{"formula": "clean Ru(0001)", "case": "reaction C3H8ClSi* → CH2* + C2H6ClSi* at a full inhibitor layer of chlorotrimethylsilane (bound by SiMe3Cl → SiC3H8Cl* + ½ H2; 2.5 per nm²), 1.57 nm² surface unit cell", "xc": "transition-state theory on rev-vdW-DF2//r2SCAN+rVV10", "remark": "r2SCAN+rVV10 missed its lab check on layers' densities and losses; some of the layer's molecules broke further as it was packed; with estimated vibrations", "Arrhenius activation energy for the forward reaction (250 °C) [eV]": 0.00, "base-10 logarithm of the forward rate constant in s⁻¹ at 250 °C": 12.3, "log10(forward TOF / s⁻¹) at 250 °C, without the back reaction": 12.2}
{"formula": "aminated m-HfO₂(001) with 3.8 bridging NH₂/nm² and 3.8 bridging OH/nm²", "case": "reaction C4H9S* + H* → BuSH at a full inhibitor layer of butanethiol (bound by BuSH + NH2* → C4H9S* + NH3; 3.8 per nm²), 1.06 nm² surface unit cell", "xc": "transition-state theory on ωB97M-V//r2SCAN+rVV10", "remark": "r2SCAN+rVV10 missed its lab check on layers' densities and losses; a lower path may exist; the slab has a lower form", "Arrhenius activation energy for the forward reaction (250 °C) [eV]": 1.17, "base-10 logarithm of the forward rate constant in s⁻¹ at 250 °C": 2.4, "log10 of the backward rate constant (s⁻¹) at 250 °C": 6.7}
{"formula": "Si₀.₅Ge₀.₅(100)-(2×1) with the dangling bond of each dimer atom saturated by one Cl", "case": "reaction Cl* + SiH3Cl → H* + SiH2Cl2, lateral cell area 1.22 nm², under 10 Pa of gas", "xc": "transition-state theory on rev-vdW-DF2//r2SCAN+rVV10", "remark": "this method missed its lab check on sticking probabilities; one random arrangement of the alloy", "Arrhenius Ea of the reaction from the adsorbed state at 250 °C [eV]": 1.31, "decadic logarithm of the rate coefficient in s⁻¹ for reaction out of the adsorbed state at 250 °C": -1.6, "log10 of the backward rate constant (s⁻¹) at 250 °C": 1.0, "log10 of the reactive sticking coefficient at 250 °C": -15.6}
{"formula": "clean W(110)", "case": "(cyclopentadienyl)tris(dimethylamido)zirconium adsorbed on a full inhibitor layer of aniline (bound by aniline → C6H6N* + ½ H2; 2.7 per nm²), 1.48 nm² surface unit cell", "xc": "transition-state theory on optB88-vdW//r2SCAN+rVV10", "remark": "not checked against measurements; with estimated vibrations", "log10 k_des (k_des in s⁻¹) for desorption of the intact molecule at 150 °C": 6.1}
{"formula": "bare TiN(100)", "case": "reaction Ru(EtCp)2 → C14H17Ru* + H* (by C-H scission, on the surface's metal atoms; Ru(EtCp)2 = bis(ethylcyclopentadienyl)ruthenium) at a full inhibitor layer of CF3C2H4SH (bound by CF3C2H4SH → C3H4SF3* + ½ H2; 5.6 per nm²), 1.78 nm² cell, gas at 10 Pa", "xc": "transition-state theory on rev-vdW-DF2//r2SCAN+rVV10", "remark": "not checked against measurements; from a constrained structure, not a true saddle; the final products' energy is unknown; with estimated vibrations", "base-10 logarithm of the per-site net rate in s⁻¹ at 150 °C, assuming no competing reactions": -75.5, "base-10 logarithm of the per-site net rate in s⁻¹ at 250 °C, assuming no competing reactions": -61.3, "base-10 logarithm of the per-site net rate in s⁻¹ at 350 °C, assuming no competing reactions": -51.6}
{"formula": "disordered RuO2 layer on Ru(0001), with 3.8 OH per nm² (a model of ruthenium's native oxide)", "case": "tris(acetylacetonato)ruthenium adsorbed, 1.57 nm² cell, gas at 10 Pa", "xc": "transition-state theory on rev-vdW-DF2//r2SCAN+rVV10", "remark": "not checked against measurements; its electronic state is in doubt; one patch of a glass that a learned potential made", "log10 θeq of the intact molecule at 250 °C, neglecting reactions": -4.7}
{"formula": "clean Cu(111)", "case": "reaction [C4H7O2]* + HfCl4 → Cl* + [C4H7O2]HfCl3* at a full inhibitor layer of butanoic acid (bound by nPrCOOH → C4H7O2* + ½ H2; 6.1 per nm²), 1.48 nm² surface unit cell", "xc": "r2SCAN+rVV10", "remark": "not checked against measurements; the top may be a constrained point on the way into the layer", "ΔE‡ relative to the separated reactants [eV]": 1.04}
{"formula": "hydroxylated monoclinic ZrO2(-111), with 4.5 bridging OH per nm²", "case": "reaction Mo(cht)(CO)3 → Mo(cht)(CO)2* + CO (Mo(cht)(CO)3 = tricarbonyl(cycloheptatriene)molybdenum), 1.33 nm² cell", "xc": "rev-vdW-DF2//r2SCAN+rVV10", "remark": "r2SCAN+rVV10 missed its lab check on barriers; a lower, reacted state exists; includes a rearrangement of the surface; the saddle may be that of another motion", "activation barrier from the adsorbed state [eV]": 1.96}
{"formula": "amorphous WO3 with 4.1 OH per nm² (a model of tungsten's native oxide), carrying the product of O-H* + Ru(dmpd)2 → O-Ru(dmpd)* + Hdmpd", "case": "reaction Ru(dmpd)* + H2 → RuH* + Hdmpd, lateral cell area 1.46 nm², under 10 Pa of gas", "xc": "transition-state theory on optB88-vdW//r2SCAN+rVV10", "remark": "not checked against measurements; a structure isn't fully relaxed; one patch of a glass that a learned potential made; the precursor's own reaction is doubtful; the product can fall back, so it assumes a further step that takes 1 s", "base-10 logarithm of the per-site net rate in s⁻¹ at 150 °C, assuming no competing reactions": -9.5, "base-10 logarithm of the per-site net rate in s⁻¹ at 250 °C, assuming no competing reactions": -9.8, "base-10 logarithm of the per-site net rate in s⁻¹ at 350 °C, assuming no competing reactions": -10.0, "base-10 logarithm of the per-site net rate in s⁻¹ at 450 °C, assuming no competing reactions": -10.2}
{"formula": "H-passivated Si(110) with a single H bonded to every outermost Si atom", "case": "reaction Si-H* + HfCl4 → Si-Cl* + HfHCl3, lateral cell area 1.25 nm², under 10 Pa of gas", "xc": "transition-state theory on HSE06-D3(BJ)//r2SCAN+rVV10", "remark": "r2SCAN+rVV10 missed its lab check on sticking probabilities", "Arrhenius Ea of the reaction from the adsorbed state at 250 °C [eV]": 1.30, "decadic logarithm of the rate coefficient in s⁻¹ for reaction out of the adsorbed state at 250 °C": -0.6, "log10 of the backward rate constant (s⁻¹) at 250 °C": 9.4, "log10 of the reactive sticking coefficient at 250 °C": -12.6}
{"formula": "amorphous SiO₂ film surface with an areal OH density of 4.1/nm²", "case": "reaction O-H* + GaCl3 → O-GaCl2* + HCl at a full inhibitor layer of (dimethylamino)trimethylsilane (bound by SiMe3(NMe2) + H* → SiC3H9* + C2H7N; 2.8 per nm²), lateral cell area 1.45 nm², under 10 Pa of gas", "xc": "transition-state theory on optB88-vdW//r2SCAN+rVV10", "remark": "not checked against measurements; includes a rearrangement of the surface; one patch of a glass that a learned potential made; the slab has a lower form; with estimated vibrations", "Arrhenius Ea of the reaction from the adsorbed state at 250 °C [eV]": 0.90, "decadic logarithm of the rate coefficient in s⁻¹ for reaction out of the adsorbed state at 250 °C": 4.4, "log10 of the backward rate constant (s⁻¹) at 250 °C": 11.1, "log10 of the reactive sticking coefficient at 250 °C": -6.4}
{"formula": "bare Pt(111)", "case": "reaction Ru(dmpd)2 → C14H21Ru* + H* (by C-H scission; Ru(dmpd)2 = bis(2,4-dimethylpentadienyl)ruthenium), 1.07 nm² cell", "xc": "rev-vdW-DF2//r2SCAN+rVV10", "remark": "r2SCAN+rVV10 missed its lab check on barriers; a higher saddle may lie on the way; its electronic state is in doubt", "ΔE‡ relative to the separated reactants [eV]": -1.13}